Calculated properties

r²SCAN+rVV10 gives the etch step (*O)Si(OH)3 + H2O(g) + H2O(g) → *OH + H2O(g) + Si(OH)4(g) (H2O breaking the last Si-O back bond, with a second H2O as the proton's relay; once the site has reacted with 2 H2O) on amorphous SiO₂ with a surface OH concentration of 4.1 × 10¹⁴ cm⁻² (at the Si that starts bonded to O at 1.61, O at 1.61, O at 1.63 and O at 1.65 Å, whose 1.63 Å bond breaks, 1.45 nm² cell) (remark: not checked against measurements; one patch of a glass that a learned potential made; one site of one small amorphous model; the surface is metastable, as it has a lower form) a ΔE_ads of the co-adsorbed reactant pair (negative if favorable) of -1.49 eV, a ΔE_rxn with reactants and products at infinite separation of 0.67 eV, an energy of the adsorbed products relative to the separated reactants of -0.96 eV and an energy cost of releasing both volatile products from the surface into the gas phase of 1.63 eV. r²SCAN+rVV10//rev-vdW-DF2 gives Ru(CH₂CHCHCH₂)(ads) → Ru(CH₂CHCHCH)(ads) + H(ads) on the Ru(0001) surface (remark: this method puts whole depositions too far uphill) a reaction energy relative to isolated adsorbed species, without coadsorbate interactions of -0.30 eV. r²SCAN+rVV10 with HSE06 band edges gives a substitutional chromium impurity at the indium site in zinc-blende InAs (in the growth that favours it most, with chemical potentials relative to the elements of -0.71 eV for Cr and -0.63 eV for In) (remark: not checked against measurements) a defect formation energy of the +1 charge state for EF at the valence band edge of 1.23 eV, a defect formation energy of the 0 charge state for EF at the valence band edge of 1.46 eV, a defect formation energy of the -1 charge state for EF at the valence band edge of 2.16 eV and a defect formation energy with EF halfway between the VBM and CBM of 1.44 eV. transition-state theory on r²SCAN+rVV10 predicts that the reaction Ga (adatom) + In (top layer) → Ga (top layer) + In (adatom) (an adatom's exchange into the top layer) on clean (110) surface of InAs (1.57 nm² cell) (remark: not checked against measurements) has a log10(k/s⁻¹) at 400 °C of 5.7, a log10(k/s⁻¹) at 550 °C of 6.9 and a log10(k/s⁻¹) at 700 °C of 7.8. rev-vdW-DF2 predicts that the reaction Al(CH3)2Cl* → Al(CH3)2* + Cl* on W(110) (remark: this method puts whole depositions too far uphill) has a reaction energy relative to isolated adsorbed species, without coadsorbate interactions of -0.33 eV. ωB97M-V//ωB97X-D3(BJ) gives the gas-phase dissociation AlH2(OEt)⁺ → AlH(OEt) + H⁺ (remark: not checked against measurements) an E_diss at 0 K of 7.53 eV. DD-PBE0 on HSE06 geometries predicts that a substitutional magnesium impurity at the silicon site paired with interstitial hydrogen in 4H-SiC (4H polytype, charge 0, spin 1/2, on the quasi-cubic site of Si, about C1 symmetry, nucleus: C with 4 Si at 1.88 to 1.90 Å, 2.84 Å from the atom with the most spin) has an A_iso(¹³C) of 10.1 MHz, an axial component b of the carbon-13 hyperfine tensor (A∥ = a + 2b) of 10.5 MHz and a spin density integrated over the atom's Voronoi cell of 0.091 electrons. ωB97X-D3(BJ) predicts that gaseous BFI⁺ (singlet, cation of: fluoroiodoboron) has a B–F distance of 1.239 Å, a B–I distance of 1.961 Å and a θ(F–B–I) of 180 degrees.